PdCo2NiGe2 (P3m1), Mn substituting for Ni, 1 in 6 by optB88-vdW (remark: doubtful) -> total spin moment per cell 5.605 μ_B
CsTlCl2 (R3m), Cd substituting for Tl, 14.3% Cd by HLE16 -> total spin moment per cell 0.991 μ_B, largest local spin magnetic moment μ_spin 0.421 μ_B
chalcopyrite AgAlS2 (I-42d), Fe substituting for Ag, 1 in 8 by PBEsol -> total spin moment per cell 3 μ_B, largest local spin magnetic moment μ_spin 2.577 μ_B
SrZrO3 (strontium zirconate) (No. 12), neutral point defect V_Zr, simulation box of 40 atoms by MS-B86bl -> total spin moment per cell 4 μ_B, largest local spin magnetic moment μ_spin 0.823 μ_B
NbO8TaY2 (No. 8), point defect Mo_Ta, 1 of 4 replaced by MGGAC -> total spin moment per cell 1.038 μ_B, largest local spin magnetic moment μ_spin 0.819 μ_B
CoO6RhSr (No. 149), neutral point defect Sr_i, simulation box of 27 atoms by r²SCAN -> total spin moment per cell 3.976 μ_B, largest local spin magnetic moment μ_spin 0.756 μ_B
chalcopyrite copper gallium diselenide (No. 122), point defect Ru_Cu, 1 of 10 replaced by N12 -> total spin moment per cell 2.926 μ_B, largest local spin magnetic moment μ_spin 1.773 μ_B
rock salt potassium chloride (No. 225), point defect O_Cl, doped with 25% oxygen by HSE06 -> total spin moment per cell 1 μ_B, largest local spin magnetic moment μ_spin 0.973 μ_B
CaMg2S3 (No. 71), neutral point defect V_Ca, simulation box of 30 atoms by LDA (remark: doubtful: the moment doesn't fit the electron count, so bands are partly filled on this k-mesh) -> total spin moment per cell 0.610 μ_B, largest local spin magnetic moment μ_spin 0.076 μ_B
Al2Ca2Se5 (No. 164), neutral point defect V_Ca, simulation box of 36 atoms by r²SCAN+D3(BJ) (remark: doubtful) -> total spin moment per cell 0.225 μ_B, largest local spin magnetic moment μ_spin 0.139 μ_B
GeO4Ti (No. 26), point defect Cl_O (next to 2 Ge and 1 Ti), 1 of 16 replaced by vdW-DF2 (remark: doubtful: the moment doesn't fit the electron count, so bands are partly filled on this k-mesh) -> total spin moment per cell 0.822 μ_B, largest local spin magnetic moment μ_spin 0.210 μ_B
chalcopyrite zinc tin phosphide, point defect Co_Zn, doped with 12.5% cobalt by SOGGA (remark: doubtful: the moment doesn't fit the electron count, so bands are partly filled on this k-mesh) -> total spin moment per cell 0.717 μ_B, largest local spin magnetic moment μ_spin 0.414 μ_B
RaCuB2O5 (C2), Fe substituting for Cu, 1 in 6 by PBEsol -> total spin moment per cell 9 μ_B, largest local spin magnetic moment μ_spin 3.537 μ_B
NOP (No. 145), point defect C_N, doped with 11.1% carbon by mTASK -> total spin moment per cell 0.998 μ_B, largest local spin magnetic moment μ_spin 0.418 μ_B
Ge2O5Sr (No. 15), point defect Rb_Sr, 1 of 4 replaced by r²SCAN+D3(BJ)-ATM -> total spin moment per cell 1 μ_B, largest local spin magnetic moment μ_spin 0.668 μ_B
GaHS (No. 1), point defect As_S (site 1 of 2), 1 of 8 replaced by LDA (remark: doubtful: the moment doesn't fit the electron count, so bands are partly filled on this k-mesh) -> total spin moment per cell 0.885 μ_B, largest local spin magnetic moment μ_spin 0.162 μ_B